{"formula": "Sc2SiBSe", "sg": "P6_3/mmc, No. 194", "xc": "DFT-r2SCAN", "D_calc [g cm⁻³]": 4.37, "ΔE vs. competing phases [meV/atom]": 73, "cohesion energy [eV per atom]": 5.44, "total density of states (TDOS) at EF [per eV per atom]": 0.31}
{"formula": "VO", "sg": "Pm-3m, No. 221", "xc": "DFT-r2SCAN", "D_calc [g cm⁻³]": 5.62, "cohesion energy [eV per atom]": 5.95, "total density of states (TDOS) at EF [per eV per atom]": 0.488, "lab value": "VO (Fm-3m): cohesive energy = 1195 kJ/mol (heats of formation); VO (rock-salt, Fm-3m): density = 5.758 g/cm³ (287 K)"}
{"formula": "Pr4InTe3", "sg": "Pm-3m, No. 221", "xc": "r2SCAN+rVV10", "D_calc [g cm⁻³]": 6.75, "total density of states (TDOS) at EF [per eV per atom]": 0.32}
{"formula": "BaPt3Zn2", "sg": "P6/mmm", "xc": "DFT-r2SCAN", "D_calc [g cm⁻³]": 12.56, "ΔE vs. competing phases [meV/atom]": -71, "cohesion energy [eV per atom]": 4.45, "total density of states (TDOS) at EF [per eV per atom]": 0.31}
{"formula": "TaWSi4", "sg": "P4/mmm, No. 123", "xc": "r2SCANh", "D_calc [g cm⁻³]": 9.54, "ΔE vs. competing phases [meV/atom]": 45}
{"formula": "3R-CuInO2", "xc": "r2SCAN+U+rVV10", "D_calc [g cm⁻³]": 6.44, "ΔE vs. competing phases [meV/atom]": 15}
{"formula": "DyPdCuSi2", "sg": "I-4m2, No. 119", "xc": "DFT-r2SCAN", "D_calc [g cm⁻³]": 7.96, "ΔE vs. competing phases [meV/atom]": -5, "total density of states (TDOS) at EF [per eV per atom]": 0.31}
{"formula": "Cu2ZnNiO4", "sg": "C2/m, No. 12", "xc": "r2SCAN+U", "D_calc [g cm⁻³]": 6.67, "ΔE vs. competing phases [meV/atom]": 64}
{"formula": "MnP-type CrP", "sg": "Pnma", "case": "no spin", "xc": "DFT-r2SCAN", "D_calc [g cm⁻³]": 5.75, "cohesion energy [eV per atom]": 3.86, "total density of states (TDOS) at EF [per eV per atom]": 0.655, "lab value": "CrP (Pnma): density = 5.49 g/cm³ (X-ray)"}
{"formula": "LaScTe2", "sg": "R-3m", "xc": "DFT-r2SCAN", "D_calc [g cm⁻³]": 6.16, "ΔE vs. competing phases [meV/atom]": 53, "cohesion energy [eV per atom]": 4.66, "total density of states (TDOS) at EF [per eV per atom]": 0.70}
{"formula": "NaGdTi2O6", "sg": "Cmcm", "xc": "DFT-r2SCAN", "D_calc [g cm⁻³]": 5.57, "ΔE vs. competing phases [meV/atom]": 32, "cohesion energy [eV per atom]": 6.44}
{"formula": "Y3Zn2Al2Ge4As", "sg": "R3m", "xc": "DFT-r2SCAN", "D_calc [g cm⁻³]": 5.35, "ΔE vs. competing phases [meV/atom]": 0, "cohesion energy [eV per atom]": 4.14, "total density of states (TDOS) at EF [per eV per atom]": 0.13}
{"formula": "Mo3O8", "sg": "Cmmm", "xc": "DFT-r2SCAN", "D_calc [g cm⁻³]": 4.72, "ΔE vs. competing phases [meV/atom]": 32, "cohesion energy [eV per atom]": 5.68, "total density of states (TDOS) at EF [per eV per atom]": 0.24}
{"formula": "GeTeO4", "sg": "P21/m", "xc": "r2SCAN+rVV10", "D_calc [g cm⁻³]": 5.15, "ΔE vs. competing phases [meV/atom]": 91, "cohesion energy [eV per atom]": 4.41}
{"formula": "AgSn2TeSe2", "sg": "I4/mmm", "xc": "DFT-r2SCAN", "D_calc [g cm⁻³]": 6.63, "cohesion energy [eV per atom]": 3.08, "total density of states (TDOS) at EF [per eV per atom]": 0.321}
{"formula": "SbBrF2", "sg": "Pca2_1, No. 29", "xc": "DFT-r2SCAN", "D_calc [g cm⁻³]": 4.23, "ΔE vs. competing phases [meV/atom]": 27, "cohesion energy [eV per atom]": 3.24}